Calculated properties

| Formula | Symmetry | Method | Average nearest-neighbor distance at the 4-coordinate Cd site [angstrom] |
|---|---|---|---|
| ordered Cd0.2Zn0.8Se0.8Te0.2 | Cm, #8 | r2SCAN | 2.645 |
| ordered Cd0.25Zn0.75S0.25Se0.75 | Cm, #8 | HSE06 | 2.604 |